formula  case  method  remark  transition-state destabilisation relative to the clean surface, both energies referenced to the gas (positive = less stable) [eV]
CH3CH2I* → CH2CH2I* + H* on Ru(0001) already carrying 2.9 × 10¹⁴ PF3/cm²  slab cell with a surface area of 1.02 nm²  optB88-vdW//rev-vdW-DF2  the same calculation in rev-vdW-DF2 missed its lab check on clean surfaces' barriers; the clean surface's value is doubtful  0.73
SiH(CH3)3* dissociation to Si(CH3)3* + H* on Si/Ir(111) with 7.8 Si atoms/nm²  slab cell with a surface area of 1.03 nm²  r²SCAN+rVV10//rev-vdW-DF2  the same calculation in rev-vdW-DF2 missed its lab check on clean surfaces' barriers; the clean surface's value is doubtful  0.16
the reaction Al(CH3)3* → Al(CH3)2* + CH3* on Rh(111) precovered with 1.3 acac per nm²  1.57 nm² cell, acac: acetylacetonate  r²SCAN+rVV10//rev-vdW-DF2  the same calculation in rev-vdW-DF2 missed its lab check on clean surfaces' barriers; the slab's lower magnetic state isn't used; the clean surface's cell may differ in width; the top lies below the separated reactants or products  0.06
H2O* + Br* → HBr* + OH* over Mo(321) at an Br precoverage of 6.3 per nm²  slab cell with a surface area of 1.11 nm²  optB88-vdW//rev-vdW-DF2  the same calculation in rev-vdW-DF2 missed its lab check on clean surfaces' barriers; the saddle has no imaginary mode on a rigid slab; the saddle is mainly another motion than the bond's breaking; it binds differently on the clean surface  0.91
cleavage of SiCl4* into SiCl3* and Cl* on NiSi(111) with Ni/Si termination and 1.9 preadsorbed Cp per nm²  slab cell with a surface area of 1.54 nm²  rev-vdW-DF2  this method missed its lab check on clean surfaces' barriers; the saddle is mainly another motion than the bond's breaking; the clean surface's cell may differ in width  -0.19
O elimination from adsorbed MoO2 to adsorbed MoO on Si-terminated Mo3Si(110) already carrying 11.8 O/nm²  slab cell with a surface area of 1.35 nm²  optB88-vdW//rev-vdW-DF2  the same calculation in rev-vdW-DF2 missed its lab check on clean surfaces' barriers; the layer has a lower arrangement that the search missed; the surface itself rearranges; the layer rearranges into a higher form than its reference, and a lower one may exist  0.62
reaction Ti(N(CH3)2)3(Cp)* → Ti(cyclo[CCHCHCHCH])(N(CH3)2)3* + H* on Si-terminated C54-TiSi2(111) precovered with 2.8 (Cp) per nm²  slab cell with a surface area of 1.82 nm²  optB88-vdW//rev-vdW-DF2  the same calculation in rev-vdW-DF2 missed its lab check on clean surfaces' barriers; the clean surface was searched harder than the layer; it binds differently on the clean surface  0.87
reaction Ni(EtCp)2* → Ni(EtCp)* + (EtCp)* on Al/Ni-terminated NiAl(110) precovered with 1.8 CH3CH(CH2)CH3 per nm²  slab cell with a surface area of 1.64 nm²  optB88-vdW//rev-vdW-DF2  the same calculation in rev-vdW-DF2 missed its lab check on clean surfaces' barriers; DFT didn't follow the whole path; it binds differently on the clean surface; the clean surface's value is doubtful  -0.25
reaction Ru(C6H6)(chd)* → Ru(chd)* + C6H6* on Al-terminated RuAl(100) precovered with 22.3 Ru per nm²  1.61 nm² cell, chd: 1,3-cyclohexadiene  optB88-vdW//rev-vdW-DF2  the same calculation in rev-vdW-DF2 missed its lab check on clean surfaces' barriers; the saddle has no imaginary mode on a rigid slab; the program warned about an electronic state; the search may have missed a lower arrangement of the layer; an earlier saddle may be higher; it binds differently on the clean surface; the clean surface's value is doubtful  -7.35
Rh(CH2CHCH2)(CO)* → Rh(CH2CHCH2)* + CO* on MnP-type RhSi(011) (axes b < a < c), Si termination, 15.2 Si per nm² precoverage  slab cell with a surface area of 1.58 nm²  rev-vdW-DF2  this method missed its lab check on clean surfaces' barriers; the surface itself rearranges; the clean surface's value is doubtful  -0.66
the reaction Ni(CH2CHCH2)(Cp)* → Ni(cyclo[CCHCHCHCH])(CH2CHCH2)* + H* on Ni-terminated δ-Ni2Si(100) (axes b < a < c) precovered with 5.7 CH3 per nm²  1.05 nm² cell  rev-vdW-DF2  this method missed its lab check on clean surfaces' barriers; the layer rearranges into a higher form than its reference, and a lower one may exist; the barrier may be too low, as DFT didn't follow the whole path; it binds differently on the clean surface  1.76
SiH2Cl2* dissociation to SiHCl2* and H* on the Co/Si-terminated CoSi(100) surface with 13.7 preadsorbed Si atoms per nm²  slab cell with a surface area of 1.17 nm²  rev-vdW-DF2  this method missed its lab check on clean surfaces' barriers; it binds differently on the clean surface  1.40